According to r2SCAN+SOC, TiPt (space group No. 123) (remark: doubtful: it includes the strain energy of another functional's geometry) has a formation enthalpy of -1.0 eV per atom.
According to PBEsol, Sn6CuAg5 (space group R-3) has a formation enthalpy of 0.0 eV per atom.
According to PBEsol, Ag₄SiGeTe₆ (space group No. 8) has a formation enthalpy of 0.0 eV per atom.
At the HSE06 level, BaI₂O₆ (space group No. 15) shows a formation enthalpy of -1.0 eV per atom. Measurements on it find a formation enthalpy of -1027 kJ/mol, or -1.183 eV/atom (298 K).
At the r2SCAN+D3(BJ) level, YLu₂AlLa₁₂O₄ (space group No. 25) shows a formation enthalpy of -1.3 eV per atom.
According to BLYP, Ti₂PtAl₃ (space group No. 194) (remark: doubtful) has a formation enthalpy of -0.7 eV per atom.
According to r2SCAN+D3(BJ), Li₂IrI₃Br₃ (space group No. 1) has a formation enthalpy of -1.0 eV per atom.
At the MS2 level, Ba₂Ga₂SnGeSb₆ (space group No. 6) (remark: doubtful: it includes the strain energy of another functional's geometry) shows a formation enthalpy of -0.3 eV per atom.
According to SevenNet-0 (machine-learned potential), ScTiNi₄AlGa (space group No. 44) has a formation enthalpy of -0.6 eV per atom.
At the r2SCAN+SOC level, SnSi₃C (space group No. 44) shows a formation enthalpy of 0.4 eV per atom.
According to r2SCAN, La₈As₄SbP₃ (space group No. 139) has a formation enthalpy of -1.8 eV per atom.
At the rev-vdW-DF2 level, ZrSn₃Se₆Te₂ (space group No. 1) (remark: doubtful: the cells may differ in a second way, such as a distortion that only some of them made, so their differences needn't come from the stated change) shows a formation enthalpy of -0.5 eV per atom.
At the r2SCAN level, In₄Ga₃As₄Sb₃ (space group No. 160) shows a formation enthalpy of -0.3 eV per atom.
According to N12, Ca2Al2O5 (space group Ima2) (remark: doubtful: it includes the strain energy of another functional's geometry) has a formation enthalpy of -3.0 eV per atom. Measurements on Ca2Al2O5 (phase not stated) find a formation enthalpy of -704 kcal/mol (298 K).
At the BLYP level, NiAg₂Cu₂Ir₂ (space group No. 8) (remark: doubtful: it includes the strain energy of another functional's geometry) shows a formation enthalpy of 0.4 eV per atom.
At the PET-OMat-S (machine-learned potential) level, Li₆NCl₃ (space group No. 164) shows a formation enthalpy of -1.4 eV per atom.